First-principles data

With HSE06 ΔSCF on r2SCAN geometries, we obtain for an O atom (neighbours Zn at 1.81 Å (which has 3 O), Ga at 1.83 Å (4 O), In at 2.10 Å (4 O); 3.99 Å from the defect) at an O vacancy holding one H (charge +1; as H on metal; the missing O was bonded to 2 In and 1 Ga; nearest metals In at 2.0 Å, Ga at 2.0 Å, In at 2.1 Å, Ga at 3.0 Å and In at 3.5 Å) in a-InGaZnO₄ (low density, 5.24 g/cc) (remark: not checked against measurements; a learned potential made the glass; without the cell's charged background, about 0.2 eV higher per unit of positive charge) an O 1s XPS binding energy shift vs. the mean over O atoms in the defect-free film of 0.79 eV.
With r2SCAN ΔSCF on r2SCAN+rVV10 geometries, we obtain for an O atom (bonded to C and Hf; accepting an H bond from O) of intact adsorbed Hf(OMe)4 on amorphous HfO₂ with 6.7 OH groups/nm² (coverage = 0.84/nm2) (remark: not checked against measurements; one small patch, and a learned potential made the glass) an O 1s binding energy shift relative to O bonded to C and Hf in gas-phase Hf(OMe)4 of -0.96 eV, an initial-state part of the O 1s shift (relative to O bonded to C and Hf in gaseous Hf(OMe)4) of 0.26 eV and a final-state (screening) part of the O 1s shift (relative to O bonded to C and Hf in gaseous Hf(OMe)4) of -1.22 eV.
Calculations on an O atom (in C6H19GaHfN3O2; bonded to Ga and Hf) of the adsorbed product of the step Ga-O-H* + Hf(NMe2)4 → Ga-O-Hf(NMe2)3* + HNMe2 (earlier: GaMe3 binds at O-H and loses Me as CH4, then H2O replaces the grafted group's Me with OH, releasing CH4 (twice)) on (101) surface of α-cristobalite SiO₂ with a single-silanol density of 4.9 nm⁻² (coverage = 0.61/nm2) with r2SCAN ΔSCF on r2SCAN+rVV10 geometries (remark: not checked against measurements; the product may have lower forms) yield a ΔEB(O 1s) relative to O bound to 2 H in H₂O(g) of -3.85 eV, a ΔBE_initial(O 1s) vs. O bonded to 2 H in H₂O(g) of -0.30 eV and an electronic relaxation part of the oxygen 1s XPS shift, referenced to O attached to 2 H in H₂O vapour of -3.55 eV.
Calculations on an O atom (bonded to 2 Si at 1.61 to 1.65 Å with an angle of 152°; 4.2 Å from the defect's centre; 0.9 Å into the amorphous SiO2 from the interface) at interstitial H (charge -1; 0.6 Å into the amorphous SiO2 from the interface) in a stack of Si(111) with an overlayer of SiO₂ with PBEsol ΔSCF on HSE06 geometries (remark: atoms' shifts narrowly missed their lab check; one small model of the interface; a lower structure may be missing) yield an O 1s CLS vs. the same atom with the defect absent of -0.33 eV, an O 1s initial-state shift referenced to the same atom without the defect of -0.33 eV and an O 1s ΔBE, final-state part (with defect minus without, same atom) of 0.00 eV.